Computed values

When K2MgNp2Se6 (C2/m) is calculated with r2SCAN+rVV10, the n-type DOS effective mass is 24 mₑ, the NC (300 K) is 3e+21 per cm³, the ΔE to next CB (same spin) is 0.00 eV, the hole effective mass mp* is 4.0 mₑ, the hole density-of-states effective mass is 8.1 mₑ and the valence band effective density of states Nv at room temperature is 5.8e+20 per cm³. When Li2TcO3 (C2/c) is calculated with DFT-r2SCAN, the n-type DOS effective mass is 15 mₑ, the NC (300 K) is 1.4e+21 per cm³, the ΔE to next CB (same spin) is 0.00 eV, the hole effective mass mp* is 7.9 mₑ, the hole density-of-states effective mass is 8.4 mₑ and the valence band effective density of states Nv at room temperature is 6.1e+20 per cm³. When Cs2SeCl6 (Fm-3m) is calculated with r2SCAN+rVV10, the n-type DOS effective mass is 1.6 mₑ, the NC (300 K) is 5e+19 per cm³, the E_CB2 − E_CB1 is 0.80 eV, the hole effective mass mp* is 2.7 mₑ, the hole density-of-states effective mass is 9.2 mₑ and the valence band effective density of states Nv at room temperature is 7.1e+20 per cm³. When Sr2SmCu2NbO8 (I4/mcm) is calculated with DFT-r2SCAN, the n-type DOS effective mass is 1.7 mₑ, the NC (300 K) is 5.6e+19 per cm³, the ΔE to next CB (same spin) is 0.03 eV, the hole effective mass mp* is 0.63 mₑ, the hole density-of-states effective mass is 3.3 mₑ and the valence band effective density of states Nv at room temperature is 1.5e+20 per cm³. When LaAs5 (P21/m) is calculated with DFT-r2SCAN, the n-type DOS effective mass is 0.69 mₑ, the NC (300 K) is 1.4e+19 per cm³, the E_CB2 − E_CB1 is 0.24 eV, the hole effective mass mp* is 0.66 mₑ, the hole density-of-states effective mass is 0.77 mₑ and the valence band effective density of states Nv at room temperature is 1.7e+19 per cm³. When K2NaOI (P4/mmm) is calculated with r2SCAN+rVV10, the n-type DOS effective mass is 0.37 mₑ, the NC (300 K) is 5.6e+18 per cm³, the E_CB2 − E_CB1 is 1.43 eV, the hole effective mass mp* is 2.4 mₑ, the hole density-of-states effective mass is 7.7 mₑ and the valence band effective density of states Nv at room temperature is 5.4e+20 per cm³. When K2Ca(TeO3)2 (R-3m) is calculated with DFT-r2SCAN, the n-type DOS effective mass is 7.1 mₑ, the NC (300 K) is 4.7e+20 per cm³, the E_CB2 − E_CB1 is 0.49 eV, the hole effective mass mp* is 5.5 mₑ, the hole density-of-states effective mass is 12 mₑ and the valence band effective density of states Nv at room temperature is 1e+21 per cm³. When C24H24CoN6O4 (P-1) is calculated with r2SCAN+rVV10, the n-type DOS effective mass is 6.0 mₑ, the NC (300 K) is 3.7e+20 per cm³, the ΔE to next CB (same spin) is 0.22 eV, the separation between the spin-up and spin-down conduction band minima is 0.30 eV, the hole effective mass mp* is 13 mₑ and the hole density-of-states effective mass is 7.6 mₑ. When LaVS3 (Pnma) is calculated with DFT-r2SCAN, the n-type DOS effective mass is 1.2 mₑ, the NC (300 K) is 3.1e+19 per cm³, the ΔE to next CB (same spin) is 0.03 eV, the separation between the spin-up and spin-down conduction band minima is 0.10 eV, the hole effective mass mp* is 2.5 mₑ and the hole density-of-states effective mass is 2.7 mₑ. When C10H8BCl2N2 (P-1) is calculated with r2SCAN+rVV10, the n-type DOS effective mass is 4.0 mₑ, the NC (300 K) is 2e+20 per cm³, the E_CB2 − E_CB1 is 0.80 eV, the hole effective mass mp* is 1.9 mₑ, the hole density-of-states effective mass is 3.4 mₑ and the valence band effective density of states Nv at room temperature is 1.6e+20 per cm³. We ran r2SCAN+U on Ba3NiNb2O9 (P-3m1) and found that its n-type DOS effective mass is 1.4 mₑ, its NC (300 K) is 4.2e+19 per cm³, its ΔE to next CB (same spin) is 0.05 eV, its hole effective mass mp* is 1.3 mₑ, its hole density-of-states effective mass is 4.4 mₑ and its valence band effective density of states Nv at room temperature is 2.3e+20 per cm³. When Na2InVF6 (P1) is calculated with r2SCAN+U, the n-type DOS effective mass is 21 mₑ, the NC (300 K) is 2.5e+21 per cm³, the ΔE to next CB (same spin) is 1.46 eV, the separation between the spin-up and spin-down conduction band minima is 1.26 eV, the hole effective mass mp* is 4.3 mₑ and the hole density-of-states effective mass is 4.4 mₑ. We ran r2SCAN+U on Sr3NbV2O9 (P2) and found that its n-type DOS effective mass is 8.9 mₑ, its NC (300 K) is 6.6e+20 per cm³, its ΔE to next CB (same spin) is 0.02 eV, its hole effective mass mp* is 2.9 mₑ, its hole density-of-states effective mass is 8.8 mₑ and its valence band effective density of states Nv at room temperature is 6.6e+20 per cm³. We ran DFT-r2SCAN on K2ZnF4 (I4/mmm) and found that its n-type DOS effective mass is 0.53 mₑ, its NC (300 K) is 9.7e+18 per cm³, its E_CB2 − E_CB1 is 2.85 eV, its hole effective mass mp* is 1.3 mₑ, its hole density-of-states effective mass is 3.1 mₑ and its valence band effective density of states Nv at room temperature is 1.4e+20 per cm³. We ran r2SCAN+rVV10 on CsAgBiCl6 (C2) and found that its n-type DOS effective mass is 13 mₑ, its NC (300 K) is 1.2e+21 per cm³, its ΔE to next CB (same spin) is 3.44 eV, its hole effective mass mp* is 21 mₑ, its hole density-of-states effective mass is 9.2 mₑ and its valence band effective density of states Nv at room temperature is 7e+20 per cm³. When KAgSeCl6 (P312) is calculated with r2SCAN+rVV10, the n-type DOS effective mass is 7.0 mₑ, the NC (300 K) is 4.6e+20 per cm³, the E_CB2 − E_CB1 is 0.05 eV, the hole effective mass mp* is 7.7 mₑ, the hole density-of-states effective mass is 10 mₑ and the valence band effective density of states Nv at room temperature is 8.5e+20 per cm³. When BaZnWF7 (P21/c) is calculated with r2SCAN+U, the n-type DOS effective mass is 0.54 mₑ, the NC (300 K) is 9.9e+18 per cm³, the ΔE to next CB (same spin) is 1.16 eV, the hole density-of-states effective mass is 34 mₑ, the valence band effective density of states Nv at room temperature is 5.1e+21 per cm³ and the ΔE to next VB (same spin) is 0.00 eV. When Na8Ti5O14 (P-1) is calculated with DFT-r2SCAN, the n-type DOS effective mass is 23 mₑ, the NC (300 K) is 2.8e+21 per cm³, the E_CB2 − E_CB1 is 0.00 eV, the hole density-of-states effective mass is 21 mₑ, the valence band effective density of states Nv at room temperature is 2.4e+21 per cm³ and the E(VB) − E(VB−1) is 0.00 eV. We ran DFT-r2SCAN on BaSbO3 (C2/m) and found that its n-type DOS effective mass is 0.49 mₑ, its NC (300 K) is 8.7e+18 per cm³, its E_CB2 − E_CB1 is 2.91 eV, its hole effective mass mp* is 0.65 mₑ, its hole density-of-states effective mass is 4.7 mₑ and its valence band effective density of states Nv at room temperature is 2.5e+20 per cm³. We ran r2SCAN+rVV10 on CsTbTe4 (P4/nbm) and found that its n-type DOS effective mass is 2.3 mₑ, its NC (300 K) is 8.8e+19 per cm³, its E_CB2 − E_CB1 is 0.20 eV, its hole effective mass mp* is 0.39 mₑ, its hole density-of-states effective mass is 0.94 mₑ and its valence band effective density of states Nv at room temperature is 2.3e+19 per cm³. When BeGeN2 (I-42d) is calculated with DFT-r2SCAN, the n-type DOS effective mass is 0.65 mₑ, the NC (300 K) is 1.3e+19 per cm³, the E_CB2 − E_CB1 is 0.00 eV, the hole effective mass mp* is 0.85 mₑ, the hole density-of-states effective mass is 2.3 mₑ and the valence band effective density of states Nv at room temperature is 8.5e+19 per cm³. When Cs2CuNbSe4 (Fddd) is calculated with r2SCAN+rVV10, the n-type DOS effective mass is 3.0 mₑ, the NC (300 K) is 1.3e+20 per cm³, the E_CB2 − E_CB1 is 0.00 eV, the hole effective mass mp* is 2.4 mₑ, the hole density-of-states effective mass is 6.6 mₑ and the valence band effective density of states Nv at room temperature is 4.2e+20 per cm³. When TlPuVO6 (C2) is calculated with DFT-r2SCAN, the n-type DOS effective mass is 9.3 mₑ, the NC (300 K) is 7.1e+20 per cm³, the ΔE to next CB (same spin) is 0.45 eV, the separation between the spin-up and spin-down conduction band minima is 0.36 eV, the hole effective mass mp* is 10 mₑ and the hole density-of-states effective mass is 11 mₑ. We ran DFT-r2SCAN on Na4H2O (Pbam) and found that its n-type DOS effective mass is 0.56 mₑ, its NC (300 K) is 1.1e+19 per cm³, its E_CB2 − E_CB1 is 0.87 eV, its hole effective mass mp* is 3.1 mₑ, its hole density-of-states effective mass is 15 mₑ and its valence band effective density of states Nv at room temperature is 1.5e+21 per cm³. When BaMg2Si2O7 (C2/c) is calculated with DFT-r2SCAN, the n-type DOS effective mass is 0.43 mₑ, the NC (300 K) is 7.2e+18 per cm³, the E_CB2 − E_CB1 is 0.79 eV, the hole effective mass mp* is 12 mₑ, the hole density-of-states effective mass is 11 mₑ and the valence band effective density of states Nv at room temperature is 9.4e+20 per cm³. We ran r2SCAN+rVV10 on C12H13N3S (P-1) and found that its n-type DOS effective mass is 7.8 mₑ, its NC (300 K) is 5.5e+20 per cm³, its E_CB2 − E_CB1 is 0.05 eV, its hole effective mass mp* is 15 mₑ, its hole density-of-states effective mass is 13 mₑ and its valence band effective density of states Nv at room temperature is 1.2e+21 per cm³. We ran r2SCAN+rVV10 on Rb2BeBr4 (P21/m) and found that its n-type DOS effective mass is 0.36 mₑ, its NC (300 K) is 5.4e+18 per cm³, its E_CB2 − E_CB1 is 1.31 eV, its hole effective mass mp* is 1.4 mₑ, its hole density-of-states effective mass is 6.9 mₑ and its valence band effective density of states Nv at room temperature is 4.6e+20 per cm³. We ran DFT-r2SCAN on FrCr3S5 (C2/m) and found that its n-type DOS effective mass is 2.6 mₑ, its NC (300 K) is 1.1e+20 per cm³, its ΔE to next CB (same spin) is 0.10 eV, its separation between the spin-up and spin-down conduction band minima is 0.07 eV, its hole effective mass mp* is 2.7 mₑ and its hole density-of-states effective mass is 2.8 mₑ. When C14H11N2NdO11 (P-1) is calculated with r2SCAN+rVV10, the n-type DOS effective mass is 8.0 mₑ, the NC (300 K) is 5.6e+20 per cm³, the E_CB2 − E_CB1 is 0.01 eV, the hole effective mass mp* is 10 mₑ, the hole density-of-states effective mass is 8.4 mₑ and the valence band effective density of states Nv at room temperature is 6.1e+20 per cm³. When K3Au3Bi2 (R-3m) is calculated with r2SCAN+rVV10, the n-type DOS effective mass is 0.41 mₑ, the NC (300 K) is 6.6e+18 per cm³, the E_CB2 − E_CB1 is 0.79 eV, the hole effective mass mp* is 0.51 mₑ, the hole density-of-states effective mass is 1.7 mₑ and the valence band effective density of states Nv at room temperature is 5.7e+19 per cm³. When KSr2AcS4 (P2/m) is calculated with r2SCAN+rVV10, the n-type DOS effective mass is 0.69 mₑ, the NC (300 K) is 1.4e+19 per cm³, the E_CB2 − E_CB1 is 1.71 eV, the hole effective mass mp* is 1.3 mₑ, the hole density-of-states effective mass is 1.6 mₑ and the valence band effective density of states Nv at room temperature is 5.2e+19 per cm³. When Be2SnSiP4 (I-4) is calculated with DFT-r2SCAN, the n-type DOS effective mass is 0.37 mₑ, the NC (300 K) is 5.7e+18 per cm³, the E_CB2 − E_CB1 is 0.24 eV, the hole effective mass mp* is 0.35 mₑ, the hole density-of-states effective mass is 0.88 mₑ and the valence band effective density of states Nv at room temperature is 2.1e+19 per cm³.